| Formula | System | Functional | Remark | Integral adsorption energy per O atom relative to gaseous H₂O − H₂, negative if exothermic [eV] |
|---|---|---|---|---|
| atomic O overlayer on ScSi(010) with Sc termination | axes c < a < b, 5.2 O atoms/nm² | RPBE on rescaled rev-vdW-DF2 geometries | the same calculation in rev-vdW-DF2 missed its lab check on pure metals | -1.31 |